First-principles data

RPBE run on Σ3 (111) symmetric tilt grain boundary about the [1-10] axis in CsCl-type NiAl, with W substituting for Al, 1.76 solute atoms per nm² (remark: not checked against measurements) finished: minimum E_seg with respect to an equivalent bulk NiAl site (negative if bound) = -0.57 eV